DFT results

According to r2SCAN, RuO2 (P42/mnm) (rutile-type structure, in tension along [110], other stresses relaxed) (remark: run without spin, though a magnetic state lies lower at the highest stress; past the first instability in r2SCAN) has a volume change at 5% tensile strain of 3.4 %, a volume change at 6.2% tensile strain of 4.2 %, a volume change at 7.5% tensile strain of 5.0 %, a volume change at 8.8% tensile strain of 5.5 % and a volume change at 9.4% tensile strain of 5.5 %.
At the r2SCAN level, hexagonal ZnO (P63mc) (B4 phase, fixed isotropic pressure 8 GPa, tensile axis [2-1-10], all other stresses relaxed, hydrostatic state as the reference for stress and strain) shows a volume change at 1% tensile strain of 0.2 %, a volume change at 2.5% tensile strain of 0.3 %, a volume change at 5% tensile strain of 0.4 %, a volume change at 7.5% tensile strain of 0.2 %, a volume change at 10% tensile strain of -0.4 % and a volume change at 12.5% tensile strain of -1.4 %.